First-principles data

HSE gives FePt<sub>2</sub>Ni (P4/mmm) (-1.5% uniaxial strain along [001]) a density of states within about 0.2 eV of the Fermi level of 0.252 states/eV per atom, a spin polarisation near the Fermi level of -40.85 %, a largest spin moment on one atom of 3.751 μB, an energy relative to the unstrained cell of 2.059 meV/atom and a uniaxial stress, positive in tension of -3.130 GPa.
r2SCAN+SOC predicts that BaSrPd2Zn2 (P-3m1) (remark: doubtful) has a density of states within about 0.2 eV of the Fermi level of 0.466 states/eV per atom.